First-principles data

- Rb2YbMgBi2 (P-4m2): r²SCAN+rVV10 CBM effective mass 0.44 m_0
- 6H hexagonal perovskite MoCr₂Ba₃O₉: HSE06 calculated energy gap 2.48 eV
- Zr2Cu7 (C2/m): r2SCAN modulus of elasticity in shear 52.5 GPa, tensile modulus 141 GPa, Poisson coefficient 0.34, calculated density 8.42 g/cc, bulk modulus B 151 GPa, universal elastic anisotropy index 0.97
- Cs3In2Br7 (I4/mmm): r²SCAN+rVV10 volume-normalised absorption cross-section of a small spherical particle in water over 400–700 nm 0.58 μm²/μm³, volume-normalised absorption cross-section of a small spherical particle in water over 700–1350 nm 22 μm²/μm³
- Na₂RbSbBr₆ (R3, No. 146): r²SCAN+rVV10 valence-band separation Ev1 − Ev2 0.67 eV
- TmLaNa₂Te₄ (P2/m, No. 10): HSE06 (remark: 4f levels left out) calculated smallest direct band-gap energy Eg,dir 1.90 eV, calculated band gap with SOC 1.63 eV, calculated minimum direct band gap with spin-orbit coupling 1.63 eV
- NiTlSbS₃ (P2₁/m, No. 11): r²SCAN+rVV10 electron mass parallel to the b-axis 0.45 m_0, electron m* at 16° relative to [101] 7.6 m_0, electron m* at 15° relative to [101̄] 27 m_0
- RuIr3Si2 (Pmc21): r2SCAN formation energy -0.50 eV per atom
- InPd₂Ca₆ (Immm, No. 71): r2SCAN atomic volume 29.4 Å^3/atom
- RaP2 (P21/c): r²SCAN+rVV10 per-atom electron population of the occupied P(3p) states 4.0, band center ε_3p − E_VBM of occupied P states -3.29 eV
- Co₅WTi₆ (Immm, No. 71): r2SCAN formation energy -0.32 eV per atom
- Ca6RhPd (C2/m): r²SCAN+rVV10 m(Rh) 0.06 Bohr magnetons
- Ag12TeO7 (R-3): r2SCAN nearest-neighbour bond length d(Te–O) 1.95 angstrom, nearest-neighbour bond length d(Ag–O) 2.29 angstrom
- Rb2VSe3 (C2/m): r2SCAN Weiss temperature θW -308 K
- Ga₆Co₇Zr₄ (Im3̄m, No. 229): r2SCAN size of the Ga NMR quadrupolar coupling CQ 14.9 MHz, highest-frequency Ga NQR line 7.44 MHz
- Au₄Sc₃Si₄ (Immm, No. 71): r2SCAN Sc 3d PDOS at EF (states/eV/Sc atom) 0.46, Au 5d PDOS at EF (states/eV/Au atom) 0.064, Si 3p PDOS at EF (states/eV/Si atom) 0.13
- PdNi₂Ti (P4/mmm, No. 123): r2SCAN formation energy -0.47 eV per atom
- Zn₂Ra₂Sb₂O (P6₃/mmc, No. 194): r²SCAN+rVV10 Bader volume averaged over Ra sites 30.8 Å3, Bader volume averaged over Zn sites 17.0 Å3, Bader volume averaged over Sb sites 41.7 Å3, Bader volume averaged over O sites 14.2 Å3
- In₂MgSc (Cmcm, No. 63): r2SCAN interband ε2 at 0.5 eV 39, interband ε2 at 0.75 eV 33, interband ε2 at 1 eV 44, interband ε2 at 1.25 eV 36, interband ε2 at 1.5 eV 34, interband ε2 at 2 eV 23
- KCo2Se3 (P21/m): r2SCAN VB1–VB2 splitting in the spin channel of the VBM 0.03 eV
- CuC₃₂N₈Cl₁₆ (C2/m, No. 12): r²SCAN+rVV10 per-atom electron population of the occupied Cl(3p) states 5.0, band center ε_3p − E_VBM of occupied Cl states -3.91 eV
- TiLi₃KO₄ (P1̄, No. 2): HSE06 calculated energy gap 6.46 eV
- Ra2Pt3O8 (C2/m): r2SCAN Bader volume averaged over Ra sites 30.0 Å3, Bader volume averaged over Pt sites 13.6 Å3, Bader volume averaged over O sites 13.4 Å3
- CrAlPtO₆ (P4₂nm, No. 102): HSE06 calculated energy gap 0.00 eV
- CrGdF₆ (R3̄, No. 148): HSE06 highest Gd on-site moment magnitude within atom-centered spheres 6.85 Bohr magnetons, highest Cr on-site moment magnitude within atom-centered spheres 2.43 Bohr magnetons
- CuGdFrS₃ (Cmcm, No. 63): r²SCAN+rVV10 atomic volume 27.1 Å^3/atom
- V₃Ga₂MgO₈ (C2/m, No. 12): r²SCAN+U per-atom electron population of the occupied Ga(4s) states 0.5, centroid of the occupied Ga 4s PDOS (EF = 0) -8.62 eV, per-atom electron population of the occupied Ga(4p) states 0.8, centroid of the occupied Ga 4p PDOS (EF = 0) -6.69 eV, per-atom electron population of the occupied V(3d) states 3.2, centroid of the occupied V 3d PDOS (EF = 0) -2.78 eV
- MoCaSrRaO₆ (F4̄3m, No. 216): r2SCAN Bader volume averaged over Ra sites 24.9 Å3, Bader volume averaged over Sr sites 18.4 Å3, Bader volume averaged over Ca sites 10.7 Å3, Bader volume averaged over Mo sites 8.2 Å3, Bader volume averaged over O sites 14.1 Å3
- Al₄IrRu₂Ni (R3̄m, No. 166): r2SCAN CIELAB lightness 74, CIELAB a* -1, b* coordinate in CIELAB colour space 2, colour coordinate C* (CIELAB) 3
- RhRb₂F₅ (P4/mmm, No. 123): HSE06 calculated energy gap 2.67 eV
- MoVO₅ (P4/n, No. 85): r²SCAN+U+rVV10 mean V spin magnetic moment including the spin polarization it induces 1 Bohr magnetons
- Sn₂Rb₃I₅Br₂ (I4/mmm, No. 139): r²SCAN+rVV10 atomic volume 46.1 Å^3/atom